Computed values

We ran MGGAC on WPt₂Ni (100) [I4/mmm] (film 3.8 angstroms in thickness) and found that its work function is 5.51 eV.
When CaSc₄Ga₅ (110) [P4/mmm] (film 7.1 angstroms in thickness) is calculated with PBEsol, the work function is 3.84 eV.
We ran MS1 on a bromine-on-tellurium substitution (next to 3 Bi) in a sheet of BiSbSeTe₂ (25% Br-doped) (remark: doubtful) and found that its work function is 4.10 eV.
We ran HSE06 on Ga₂Sn₂Bi (100) [P4/mbm] (film 4.3 angstroms in thickness) and found that its work function is 4.29 eV.
When the (10-10) face of AgAlSe₂ (silver aluminum selenide) [R-3m] (film 4.3 angstroms in thickness) is calculated with r2SCAN (remark: doubtful), the work function is 5.37 eV.
When Be₂Hf (11-20) [P6/mmm] (film 11.3 angstroms in thickness) is calculated with PBEsol, the work function is 4.32 eV.
We ran vdW-DF3-opt1 on Ca₄IrCu (001) [C2/c] (film 5.3 angstroms in thickness) and found that its work function is 2.68 eV.
We ran HSE06+D3(BJ) on a sheet of TaSn3S6Se2 [Pm] (1 layer) (remark: doubtful) and found that its work function is 5.39 eV.
When Nb₃IrPt₂ (110) [P4/mmm] (film 6.0 angstroms in thickness) is calculated with r2SCAN, the work function is 4.48 eV.
When Mg₂Pd₃Sn (10-10) [P-3m1] (film 7.8 angstroms in thickness) is calculated with PBEsol, the work function is 3.88 eV.
When Cu₄Si (110) [I4/m] (film 11.9 angstroms in thickness) is calculated with rev-vdW-DF2, the work function is 4.43 eV.
When the (001) surface of Ta2NiSi2 [C2/m] (8.0 Å film) is calculated with PBEsol, the work function is 4.19 eV.
When YGa₆ (101) [P4/nbm] (film 9.2 angstroms in thickness) is calculated with PBEsol, the work function is 4.33 eV.
When LaY₄Al₂ (10-11) [R-3m] (film 13.5 angstroms in thickness) is calculated with HSE12s, the work function is 3.06 eV.
When Mo₃Co₃Al₂ (10-10) [R32] (film 4.0 angstroms in thickness) is calculated with PBEsol, the work function is 4.43 eV.
We ran vdW-DF-cx on Ca₃Bi₂Sb (10-10) [P6₃/mcm] (film 7.2 angstroms in thickness) and found that its work function is 3.26 eV.
When the (10-11) surface of Pd2AgSn4 [R-3m] (11.2 Å film) is calculated with HSE06, the work function is 4.35 eV.
When a (010) film of Zr2ZnAl (about 8 Å thick (on the ordered crystal's own axes)) is calculated with optPBE-vdW, the work function is 3.55 eV.
When a (11-20) surface slab of TiCoAl₂ (thickness t ≈ 8 Å (ordered-cell indices), Ga substitution at the outermost Al sites) is calculated with PBEsol, the work function is 3.87 eV.
When a (10-10) surface slab of Zr₃C₂N (t_film ≈ 8 Å, surface ∥ parent {211}_cubic, outermost C → Si) is calculated with WC, the work function is 4.34 eV.
We ran r2SCAN on Co₄CuSe₈ (001) [F-43m] (film 9.8 angstroms in thickness) and found that its work function is 5.54 eV.
When HfNb₄N₅ (100) [I4/m] (film 14.1 angstroms in thickness) is calculated with EV93, the work function is 2.64 eV.
When a (101) film of Ba4CaZn (about 8 Å thick (on the ordered crystal's own axes)) is calculated with PBEsol, the work function is 2.40 eV.
We ran r2SCAN+SOC on the (100) surface of HfTa2Nb2C5 [C2/m] (10.6 Å film) and found that its work function is 3.81 eV.
We ran HSE06 on IrCu (100) [C2/m] (film 4.3 angstroms in thickness) and found that its work function is 4.88 eV.
We ran v2-sregTM on MgYPt₂Si₂ (11-20) [P-3m1] (film 6.3 angstroms in thickness) and found that its work function is 4.28 eV.
We ran r2SCAN+D3(BJ) on Cu₈Sn (110) [I4/mmm] (film 11.0 angstroms in thickness) and found that its work function is 4.54 eV.
We ran LDA on a free-standing 2D crystal of NbTi₂Mo₂S₁₀ [Cm] (1L) and found that its work function is 6.37 eV.
We ran LDA on the (100) surface of Y4BiTe3 [I4/mmm] (15.3 Å film) and found that its work function is 3.57 eV.
We ran r2SCAN on Zr₄MnRh₃ (110) [P4/mmm] (film 4.6 angstroms in thickness) and found that its work function is 3.67 eV.
We ran r2SCAN on the (110) surface of TiNb2Mn3 [P4/mmm] (4.2 Å film) (remark: doubtful) and found that its work function is 4.31 eV.
We ran r2SCAN on Co₄Ni (001) [Immm] (film 18.3 angstroms in thickness) and found that its work function is 4.40 eV.